DFT results

Within PBE0-D3(BJ)//ωB97X-D3(BJ), the gas-phase dissociative ionization e⁻ + Mo(C4H6) → Mo + 1,3-C4H6⁺ + 2 e⁻ (ligand: butadiene) (remark: not checked against measurements; a ground state's spin is unsure) is found to have a thermochemical threshold at 0 K of 9.86 eV. the gas-phase dissociative electron attachment e⁻ + NHEt → C2H5 + NH⁻ (parent molecule: ethylaminyl radical) was studied in r2SCAN-D4//ωB97X-D3(BJ) (remark: not checked against measurements), where its thermochemical threshold at 0 K equals 2.92 eV. Within CCSD(T)//ωB97X-D3(BJ), the gas-phase dissociative electron attachment e⁻ + NiFCl → NiCl + F⁻ (remark: not checked against measurements) is found to have a thermochemical threshold at 0 K of 1.54 eV. the gas-phase dissociative electron attachment e⁻ + AlH2(OSiMe3) → AlH(OSiMe3)⁻ + H was studied in B2GP-PLYP-D3(BJ)//ωB97X-D3(BJ) (remark: not checked against measurements), where its thermochemical threshold at 0 K equals 2.39 eV. Within PBE0-D3(BJ)//ωB97X-D3(BJ), the gas-phase dissociative electron attachment e⁻ + CoCp2 → CoCp⁻ + Cp (remark: not checked against measurements; a ground state's spin is unsure; a structure keeps a stray imaginary mode) is found to have a thermochemical threshold at 0 K of 2.71 eV. the gas-phase dissociative electron attachment e⁻ + SnHCl → SnH + Cl⁻ was studied in ωB97M-V//ωB97X-D3(BJ) (remark: not checked against measurements), where its thermochemical threshold at 0 K equals 0.26 eV. Within CCSD(T)//ωB97X-D3(BJ), the gas-phase DEA reaction TaCl4 + e⁻ → TaCl3 + Cl⁻ (remark: not checked against measurements; a ground state's spin is unsure) is found to have a thermochemical threshold at 0 K of 0.74 eV. Within ωB97M-V//ωB97X-D3(BJ), the gas-phase dissociative ionization e⁻ + Zr(OMe)4(CO) → Zr(OMe)3(CO)⁺ + OCH3 + 2 e⁻ (remark: not checked against measurements) is found to have a thermochemical threshold at 0 K of 9.85 eV.